## Ga on Ru's site in amorphous Ru50Ti50, mean over sites
PBEsol on r2SCAN geometries results
remark: the same calculation in r2SCAN missed its lab check; a learned potential made the glass; sites were chosen for an easy hop of the host's atom
difference in vacancy-mediated diffusion activation energy from Ru self-diffusion, taken as barrier difference less vacancy binding energy: -0.17 eV